Crystal & System & Method & Remark & ΔE‡_rev (adsorbed products → TS) [eV] \\
\hline
amorphous SiO2 with 4.1 F per nm² & etch step (*O)2SiF2 + HF(g) + H2O(g) → (*O)SiF3 + *OH + H2O(g) (HF breaking the Si-O back bond, with H2O as the proton's relay; once the site has reacted with 1 HF), at the Si that starts bonded to F at 1.56, F at 1.57, O at 1.60 and O at 1.60 Å, whose 1.60 Å bond breaks, 1.45 nm² cell & HSE06-D3(BJ)//r²SCAN+rVV10 with a CCSD(T) cluster correction & r2SCAN+rVV10 missed its lab check on barriers; a barrierless path may exist; a higher saddle may lie on the way; one patch of a glass that a learned potential made; one site of one small amorphous model; the saddle covers only a later part of the step; the saddle covers only part of the step; the surface is metastable, as it has a lower form & 0.58 \\